Crystal; Case; Theory; Remark; Smallest bonded Si–Co distance [angstrom]; max. Si-Co bond distance [angstrom]; Smallest bond length d(Si–Si) [angstrom]; Longest Si–Si bond length [angstrom]; Interatomic distance of the Si-O bond (substrate to adsorbate) [angstrom]
bare CoSi2(111) slab whose topmost trilayer is Si–Co–Si; "surface Si atom (bonded to 3 Co and 3 Si, and to O of the adsorbate; 0.1 Å below the adsorbate-free surface's top heavy atom) beside intact adsorbed Co2(CO)8, surface coverage 0.91 nm⁻²"; r2SCAN+rVV10; at best metastable, as a reacted form is lower; 2.22; 2.32; 2.54; 2.59; 1.78